[r²SCAN] heavily cadmium-doped SiGe (F-43m, 1.5×10²¹ dopant atoms/cm³ on 6.25% of the silicon sites), ordered alloy, neutral dopants in a periodic supercell, undoped r2SCAN lattice parameters (remark: the same calculation in HSE06 missed its lab check): change from spin-orbit coupling in the optical effective mass (undoped host with as many holes in rigid bands) = 3 %
[BEEF-vdW on rev-vdW-DF2 geometries] bare (1-102)-oriented α-Al2O3 substrate, ordered monolayer of the alcohol C8H18O (R-OH → RO* + H*, R = octyl, H* on a surface anion) (remark: not checked against measurements; a small difference, which magnifies errors): reaction energy per added molecule (on going from 2.74 to 4.11 per nm², negative if favourable) = -1.9 eV
[rev-vdW-DF2] subsurface interstitial O under the Ru(10-11) surface, the most weakly bound atom of an adsorbed layer of 10.6 O atoms/nm² (7 per cell), with the others left on the surface, most stable site 2.15 to 4.3 Å deep (remark: this method missed its lab check on pure metals): energy relative to O on the surface = 2.80 eV
[transition-state theory on r2SCAN+rVV10] β-phase Si3N4(0001) at coverages of 6.0 NH2 nm⁻² and 6.0 NH nm⁻², reaction N-AlMe(NH2)* + NH3 → N-Al(NH2)2* + CH4 (co-reactant's ligand exchange; following N-H* + AlMe3 → N-AlMe2* + CH4 and then N-AlMe2* + NH3 → N-AlMe(NH2)* + CH4; the grafted Al is bonded to one N and two NH2 of the surface), 1.50 nm² surface cell (remark: this method missed its lab check on barriers): log10 of the rate of crossing the barrier in s⁻¹ (from the gas at 1 Torr, per free site, 100 °C) = -11.8, log10 of the rate of crossing the barrier in s⁻¹ (from the gas at 1 Torr, per free site, 200 °C) = -8.8, log10 of the rate of crossing the barrier in s⁻¹ (from the gas at 1 Torr, per free site, 300 °C) = -6.7, log10 of the rate of crossing the barrier in s⁻¹ (from the gas at 1 Torr, per free site, 400 °C) = -5.3, log10 of the rate constant of crossing the barrier in s⁻¹ (from the adsorbed state, 100 °C) = -7.6, log10 of the rate constant of crossing the barrier in s⁻¹ (from the adsorbed state, 200 °C) = -3.5
[HSE06 on r2SCAN geometries] amorphous multicomponent oxide with In, Ga and Zn cations in a mole ratio of 2:1:3, Ga atom (bonded to 4 O; 3.95 Å from the defect) at an O vacancy with two H 3.6 and 3.9 Å away (charge +2; as one H on metal and a hydroxyl; the missing O was bonded to 1 In and 3 Zn; the metals nearest to the vacant site are Zn at 1.7 Å, Zn at 2.2 Å, Zn at 2.2 Å, In at 2.5 Å and Zn at 3.0 Å) (remark: such values missed their lab check; a learned potential made the glass): quadrupole coupling C_Q of ⁷¹Ga = 20.9 MHz
[r2SCAN on HSE06 geometries] rutile GeO2, pair made of an Al-for-Ge substitution and a Si-for-Ge substitution, charge 0, spin 1/2, about Cs symmetry, nucleus: Si with 6 O at 1.75 to 1.94 Å, part of the defect, 1.94 Å from the atom with the most spin (remark: the isotropic part lacks core polarization): isotropic ²⁹Si hyperfine coupling a = 14.4 MHz, axial ²⁹Si hyperfine coupling b (A∥ = a + 2b) = -0.07 MHz
[HISS] zinc-blende ZnS (F-43m), N on S's site, net spin 1 μB at charge +2 and 0 μB at charge +1 (remark: it has rearranged away from the named sites; such values missed their lab check): emission width at 0 K (electron capture at charge +2) = 0.21 eV
[r2SCAN+rVV10] HBr-adsorbed rutile SnO2(110) (surface density 3.1 HBr nm⁻², no preadsorbed species), surface unit cell of 1.29 nm² (remark: sensitive to the slab's thickness): mean Bader charge (added Br bonded to 1 Sn) = -0.54 e, mean Br-Sn bond length (added Br bonded to 1 Sn) = 2.559 Å
[one-shot HSE06 on r2SCAN+rVV10 orbitals and geometries] freestanding (0001)-oriented α-Al2O3 (corundum structure, R-3c) film 7 cation layers thick, orientation referred to a 4.8 × 4.8 × 13.0 Å cell, 2×2 in-plane repeat, clean slab, 2 Ca replacing Al and 1 O vacancy per 78 Å² lateral cell, dopants in the second cation plane (remark: not checked against measurements): solution energy (taking up rock-salt CaO and giving off corundum) = 1.299 eV per Ca
[PBEsol ΔSCF on r2SCAN+rVV10 geometries] clean monoclinic HfO2(001) surface, surface Hf atom (bonded to 4 O, and to O of the adsorbate; 0.8 Å below the adsorbate-free surface's top heavy atom) beside reacted iPrOH (split into C3H7O (on Hf) and H (on O)), areal coverage of 0.95 per square nanometer (remark: its lab check passed, but had no case like this; the surface is metastable, as it has a lower form; its calibration, in a metal, may not carry over; other products may be lower; less sure for a transition metal in a compound): core-level Hf 4f7/2 binding energy (from the vacuum level of the adsorbate-free surface, calibrated to one measured line) = 21.45 eV
[harmonic transition-state theory on optB88-vdW//rev-vdW-DF2] the reaction Al(acac)Cl2* → Al(acac)Cl* + Cl* on Al/Cu-terminated θ-CuAl2(101), acac: acetylacetonate (remark: the same calculation in rev-vdW-DF2 missed its lab check on barriers; no saddle, as the path falls straight to the products): log10 of the forward rate constant in s⁻¹ (200 °C) = 12.7, log10 of the forward rate constant in s⁻¹ (300 °C) = 12.7, log10 of the forward rate constant in s⁻¹ (400 °C) = 12.7, log10 of the backward rate constant in s⁻¹ (300 °C, per site at unit coverages) = 8.5, log10 of the reaction probability per collision from the gas (300 °C) = 0.0
[HSE06 on r2SCAN geometries] amorphous Ga2O3, O atom (bonded to 3 Ga; 2.59 Å from the defect) at interstitial H (charge +1; as a hydroxyl; nearest metals Ga at 2.4 Å, Ga at 2.5 Å, Ga at 2.5 Å, Ga at 2.6 Å and Ga at 3.0 Å) (remark: such values missed their lab check; a learned potential made the glass): quadrupole coupling C_Q of ¹⁷O = 5.87 MHz
[r2SCAN on HSE06 geometries] AlN, pair made of a Mg-for-Al substitution and an Y-for-Al substitution, charge +1, spin 1, about C1 symmetry, nucleus: N with 3 Al at 1.90 to 1.94 Å and 1 Mg at 2.11 Å, 3.09 Å from the atom with the most spin (remark: in a test radical the isotropic part was over 25% off the all-electron value): isotropic ¹⁴N hyperfine coupling a = 16.7 MHz, axial ¹⁴N hyperfine coupling b (A∥ = a + 2b) = 14.4 MHz
[HSE06 on r2SCAN geometries] amorphous multicomponent oxide with In, Ga and Zn cations in a mole ratio of 3:2:1, In atom (bonded to 6 O; 3.08 Å from the defect) at interstitial H (charge -1; as H on metal; nearest metals In at 1.9 Å, In at 2.2 Å, In at 2.7 Å, In at 2.8 Å and Ga at 2.9 Å) (remark: such values missed their lab check, which had only other elements; a learned potential made the glass; usually not the lowest form at this charge): quadrupole coupling C_Q of ¹¹⁵In = 177 MHz
[PBEsol on HSE06 geometries] 4H-SiC (P63mc), Pt on Si's site, 4H polytype, charge -1, spin 3/2, on the hexagonal site of Si, about C3v symmetry, nucleus: Si with 4 C at 1.84 to 1.90 Å, 3.11 Å from the atom with the most spin, mean of 3 alike: net spin on the atom (in its Voronoi cell) = 0.025 electrons
[PBEsol on r2SCAN geometries] amorphous ZrO2 sandwiched between two Pt(111) electrodes, model's 6 O atoms bonded to two Zr and one Pt in the amorphous ZrO2 in a stack (remark: atoms' shifts narrowly missed their lab check; one small model of the interface; the shift's zero is unsure by a few tenths of an eV): mean initial-state O 1s binding-energy shift (relative to the mean line 3 to 5.5 Å from the metal in the amorphous ZrO2) = 0.60 eV, lowest initial-state O 1s binding-energy shift (relative to the mean line 3 to 5.5 Å from the metal in the amorphous ZrO2) = 0.50 eV, highest initial-state O 1s binding-energy shift (relative to the mean line 3 to 5.5 Å from the metal in the amorphous ZrO2) = 0.71 eV